{"compound": "GaTi15O32", "space_group": "C2", "method": "DFT-r2SCAN", "remark": "the magnetic order is undecided", "total magnetic moment per atom [μ_B/atom]": 0.02}
{"compound": "Fe7Co4Ga", "space_group": "P-1", "system": "dilute Cu solute", "method": "DFT-r2SCAN", "enthalpy of solution of Cu [eV]": 0.43, "solution energy of Cu at the solubility limit [eV]": 0.48, "ΔV per Cu atom [Å3]": 0.9, "enthalpy of solution at saturation relative to that from the pure element [eV]": 0.06}